First-principles data

Q: What does HSE06 give for Be incorporated on the Hf sublattice in ordered Hf$_{0.5}$Zr$_{0.5}$O$_{2}$ (P2$_{1}$) (an ordered alloy) (remark: this charge state isn't settled)?
A: The nearest-neighbour Be–O distance, charge state +4 is 1.59 Å, the displacement of Be from the lattice site in charge state +4 is 0.85 Å, the nearest-neighbour Be–O distance, charge state +2 is 1.67 Å, the displacement of Be from the lattice site in charge state +2 is 0.75 Å, the nearest-neighbour Be–O distance, charge state +1 is 1.59 Å and the displacement of Be from the lattice site in charge state +1 is 1.00 Å.

Q: What does r²SCAN give for Be on Al's site in YAG (Y3Al5O12) (Ia-3d) (on the 24d site with 4 O neighbours at a mean 1.77 Å) (remark: this charge state isn't settled)?
A: The nearest-neighbour Be–O distance, charge state +2 is 1.51 Å, the displacement of Be from the lattice site in charge state +2 is 0.57 Å, the nearest-neighbour Be–O distance, charge state 0 is 1.66 Å, the displacement of Be from the lattice site in charge state 0 is 0.13 Å, the nearest-neighbour Be–O distance, charge state -1 is 1.71 Å and the displacement of Be from the lattice site in charge state -1 is 0.00 Å.